DFT results

compound	symmetry	functional	result	measured
columbite TiO2	-	r²SCAN	density ρ 4.33 g/cc; energy relative to competing phases 8 meV/atom; cohesive energy per atom 6.77 eV atom⁻¹	density = 4.37 g/cm³ (srilankite); TiO2 (phase not stated): cohesive energy = 1913 kJ/mol (standard enthalpy of atomisation at 298 K)
andradite (Fe2Ca3Si3O12)	-	r²SCAN	magnetization M 0.00 μ_B/atom	-
CuLi2Ge	F-43m	GGA-PBE	E_form -0.33 eV atom⁻¹	-
Rh6MgCa3B2	R-3m	r²SCAN	mean atomic volume 16.0 Å^3/atom	-